Crystal & Case & Theory & min. d(Hf–Cu), adsorbate Hf to surface Cu [Å] \\
\hline
HfCl$_{4}$/Cu(110), clean surface & undissociated, 0.93 molecules/nm² & rev-vdW-DF2 & 2.75 \\